Computed values

Pmc21 ScAlN2(010) [wurtzite (10-10)] on R-3m MgAl2Se4(0001); r2SCAN+rVV10 with HSE06 band edges; valence-band edge of ScAlN2 above that of MgAl2Se4 0.817 eV; conduction-band edge of ScAlN2 above that of MgAl2Se4 3.07 eV
MoTe2(0001) (P63/mmc) covered by La2GeI2(0001) (R-3m); r2SCAN+rVV10 with HSE06 band edges; valence-band edge of La2GeI2 above that of MoTe2 -0.0564 eV; conduction-band edge of La2GeI2 above that of MoTe2 -0.629 eV
I4/m Ba2CaWO6(001) on Cmc21 Sr2Nb2O7(010); r2SCAN+rVV10 with HSE06 band edges; valence-band edge of Ba2CaWO6 above that of Sr2Nb2O7 1.18 eV; conduction-band edge of Ba2CaWO6 above that of Sr2Nb2O7 1.37 eV
MgI2(0001) (P-3m1) covered by RbSmS2(0001) (R-3m); r2SCAN+rVV10 with HSE06 band edges (remark: 4f levels left out); valence-band edge of RbSmS2 above that of MgI2 3.79 eV; conduction-band edge of RbSmS2 above that of MgI2 2.74 eV